Calculated properties

According to SOGGA, V3FeAl2C2 [P3m1] (+1% biaxial strain in the (0001) plane) has an electronic density of states near the Fermi level (within about 0.2 eV) of 0.493 states/eV per atom, a spin polarisation in the vicinity of the Fermi level of -23.66 % and a maximum local spin moment of 1.567 μB.